crystal, symmetry, case, theory, mean radial displacement of the defect's first coordination shell (positive outward) [Å], largest atomic shift in the host crystal [Å]
IrAu2Zn5, C2/m, "neutral Ir-on-Zn antisite (next to 4 Ir and 8 Zn), 32-atom cell", DFT (r2SCAN), -0.007, 0.110